First-principles data

Hg3Te2Cl2 (I213), gap: HSE06 / the Bethe-Salpeter equation (on r2SCAN's bands) / BSE binding energy of the lowest singlet exciton: 0.162 eV / energy difference ΔE between the first non-dark singlet state and the lowest singlet state: 29 meV
Li2BeO2 (I-42d) / the Bethe-Salpeter equation (on r2SCAN's bands) / BSE binding energy of the lowest singlet exciton: 0.994 eV / energy offset ΔE of the lowest optically bright exciton from the lowest singlet state: 0.000 meV / total oscillator strength per unit volume of the lowest-energy bright exciton: 5.16 per nm³ / first bright exciton's oscillator strength in its most strongly absorbed polarisation: 15.5 per nm³ / energy of the lowest singlet exciton relative to the lowest triplet: 201.0 meV
Na2PtH6 (Fm-3m), gap: HSE06 / the Bethe-Salpeter equation (on r2SCAN's bands) / BSE binding energy of the lowest singlet exciton: 0.949 eV / energy offset ΔE of the lowest optically bright exciton from the lowest singlet state: 314 meV / total oscillator strength per unit volume of the lowest-energy bright exciton: 13.33 per nm³ / first bright exciton's oscillator strength in its most strongly absorbed polarisation: 13.3 per nm³ / energy of the lowest singlet exciton relative to the lowest triplet: 642.2 meV
TaS2Cl2 (P-1, triclinic), gap: HSE06 / the Bethe-Salpeter equation (on r2SCAN's bands) / BSE binding energy of the lowest singlet exciton: 0.864 eV / energy of the lowest singlet exciton relative to the lowest triplet: 169.2 meV